formula	space group	functional	bulk modulus [GPa]
MgTi₂CN₂	P3̄m1, #164	r2SCAN meta-GGA	230